Simulation summary

zero-bias MIM junction of FE Hf0.5Zr0.5O2(001) (Pca2_1) with W(110) on both sides, 8 cation planes thick, ordered alloy, bcc W strained to fit the film, abrupt single-domain model, polarization counted from cubic fluorite, with Nb in place of all the outermost cations and 1/2 O added for each outermost cation at its top interface, polarized away from the top interface, at the interface that the polarization points toward; r²SCAN+rVV10 (remark: not checked against measurements); areal density of contacts from the film's Hf to the electrode's W 15.1 per nm²; shortest length of contacts from the film's Hf to the electrode's W 2.84 Å; mean length of contacts from the film's Hf to the electrode's W 3.30 Å